WS2, recoiling S atom, 2H polytype, bonded to 3 W, 150-atom cell at 0 K, at r2SCAN+rVV10's lattice, kicked along [-1 0.04 0.96 0.42], 4° from pointing at a bonded neighbour, on a line that passes 0.2 Å from the W atom 2.4 Å ahead | r2SCAN molecular dynamics (remark: not checked against measurements; from the kinematics of one head-on collision with a free atom) | minimum xenon ion kinetic energy to reach the recoil threshold for any stable defect 26.0 eV | threshold electron energy for any lasting knock-on damage 200 keV
hydroxylated monoclinic HfO₂(1̄11) with 2.3 terminal and 2.3 bridging OH/nm², reaction O-H* + O-Hf(OMe)3* → (O)2Hf(OMe)2* + MeOH (later ligand exchange; following O-H* + Hf(OMe)4 → O-Hf(OMe)3* + MeOH; the grafted Hf is bonded to two O of the surface), lateral cell area of 1.31 nm² | HSE06-D3(BJ)//r2SCAN+rVV10 (remark: r2SCAN+rVV10 missed its lab check on barriers; the path ends above the lowest product, and the step's own rise may be far lower) | overall kinetic barrier for reaction and desorption (largest cumulative climb between any state and a later one) 3.51 eV
Al(CH₃)₂ClI on η2-CuAl(001) with mixed Al/Cu termination (cell axes ordered b < c < a) | rev-vdW-DF2 | q_ads (Bader) -0.87 e | work function change upon adsorption at one adsorbate per 1.23 nm² 0.17 eV | highest harmonic wavenumber of the adsorbate 3014 cm-1
reaction Ir(EtCp)(cod)* → Ir(cyclo[CCH2CH2CHCHCH2CH2CH])(EtCp)* + H* on Ir(211) precovered with 1.1 (EtCp) per nm², 1.82 nm² cell, cod: 1,5-cyclooctadiene | RPBE//rev-vdW-DF2 (remark: the barrier may be far too high, as the path may not begin at the reactant's lowest pose; the layer rearranges into a higher form than its reference, and a lower one may exist; the search may have missed a lower arrangement of the layer; the clean surface was searched harder than the layer) | transition-state energy relative to that on the clean surface, both referenced to the gas phase 2.20 eV
pristine W(110), surface W atom (bonded to 10 W, and to N of the adsorbate; 0.1 Å above the adsorbate-free surface's top heavy atom) beside intact adsorbed BuNH2, surface coverage 0.88 nm⁻² | r2SCAN ΔSCF on r2SCAN+rVV10 geometries (remark: its lab check passed, but had no case like this) | E_B(W 4f7/2) (E_F = 0, calibrated to one experimental line) 31.32 eV | W 4f7/2 chemical shift referenced to the substrate's own W 4f7/2 line -0.07 eV | initial-state part of BE(W 4f7/2) − BE(substrate W 4f7/2) 0.10 eV | final-state component of the W 4f7/2 CLS (referenced to the substrate line) -0.17 eV
Zr–O bond cleavage in Zr(OH)₃-OZr(OH)₃ (a cluster model of ZrO₂) by HF in aqueous solution, microsolvated with 1 extra explicit H₂O, c(etchant) = 1 mol L⁻¹, new group adds to the metal first | ωB97M-V/SMD//B3LYP-D4 (remark: this method missed its lab check; no saddle was found, so a constrained structure stands in for it; includes the metal's uptake of water; the metal may hold too few waters; forms with a further bridge, which can be much lower, were left out) | TS3 free energy vs. free reactants (Zr-O bond rupture, 25 °C) -22.1 kJ/mol
CH₂C(O)CHCC adsorbed on the Al-terminated NiAl(100) surface | optB88-vdW//rev-vdW-DF2 (remark: the same calculation in rev-vdW-DF2 missed its lab check) | formation energy relative to CH₄(g), H₂O(g) and H₂(g) 3.92 eV
gas-phase conversion of CuI to Cu(SiHCl₂) via silylation by SiH₂Cl₂ with release of HI | transition-state theory with Eckart tunneling on PW6B95-D3(BJ)//ωB97X-D3(BJ) (remark: not checked against measurements) | log₁₀ of the second-order rate constant (cm³ molecule⁻¹ s⁻¹) in the infinite-pressure limit at 100 °C -24.0 | log₁₀ of the second-order rate constant (cm³ molecule⁻¹ s⁻¹) in the infinite-pressure limit at 200 °C -21.6 | log₁₀ of the second-order rate constant (cm³ molecule⁻¹ s⁻¹) in the infinite-pressure limit at 300 °C -20.0 | log₁₀ of the second-order rate constant (cm³ molecule⁻¹ s⁻¹) in the infinite-pressure limit at 400 °C -18.9
low-cristobalite SiO₂(101) carrying 4.9 single (Q³) SiOH groups per 100 Å², reaction B-O-H* + AlMe3 → B-O-AlMe2* + CH4 (next cycle's ligand exchange; following O-H* + BCl3 → O-BCl2* + HCl and then O-BCl2* + H2O → O-BCl(OH)* + HCl and then O-BCl(OH)* + H2O → O-B(OH)2* + HCl; the grafted B is bonded to one O of the surface), lateral cell size 1.63 nm² | HSE06-D3(BJ)//r2SCAN+rVV10 (remark: r2SCAN+rVV10 missed its lab check on barriers; other bonds change too) | reverse barrier from the adsorbed products 2.39 eV
Al1 Ru1 [Pm3̄m], Nb impurity, element-rich limits at μ_i = μ_i(pure element) or where a vacancy formation energy reaches zero, other compounds neglected | RPBE on r2SCAN geometries (remark: the same calculation in r2SCAN missed its lab check; this route is in doubt) | equilibrium activation energy Q for diffusion via Ru vacancies in the Ru-rich limit, measured from its lowest-energy site 5.70 eV | Ru-rich equilibrium activation enthalpy of diffusion via V_Al, with its most stable site as the zero of energy 5.71 eV | Al-rich equilibrium activation enthalpy of diffusion via V_Ru, with its most stable site as the zero of energy 2.39 eV | equilibrium activation energy Q for diffusion via Al vacancies in the Al-rich limit, measured from its lowest-energy site 7.47 eV
amorphous GaZnO_x (Ga/Zn = 2/1), O atom (of a hydroxyl; neighbours Ga at 1.87 Å (which has 4 O), Ga at 1.96 Å (3 O); H at 0.969 Å; 0.97 Å from the defect) at an O vacancy holding two H (charge +2; as one H on metal and a hydroxyl; the missing O was bonded to 2 Ga and 1 Zn; nearest metals Ga at 1.8 Å, Ga at 1.9 Å, Zn at 3.2 Å, Ga at 3.4 Å and Ga at 3.5 Å) | HSE06 ΔSCF on r2SCAN geometries (remark: a learned potential made the glass; without the cell's charged background, about 0.2 eV higher per unit of positive charge) | O 1s BE shift vs. mean O BE of the defect-free film 2.01 eV
Co/Si-terminated CoSi(100) with N in a subsurface interstitial position, N coverage 5.1 atoms/nm² (4 per cell), most weakly bound atom at its most stable site 2.15–4.3 Å below the surface, the rest staying adsorbed | rev-vdW-DF2 | z(N) − z(top atoms of clean surface) -2.84 Å | N–Si NN distance 1.72 Å | N–Co NN distance 1.84 Å | minimum separation between this N and the remaining N adatoms 4.30 Å | Bader charge on N -1.83 e